First-principles data

[r2SCAN] an N vacancy near the interface of SiO2 on Si3N4, 0.3 Å into the amorphous Si3N4 from interface 2, at a site bonded to 3 Si (remark: one site in one model; the same calculation in HSE06 missed its lab check): thermodynamic charge-state transition energy (+1/-1) measured from the valence band top of amorphous Si3N4 = 2.03 eV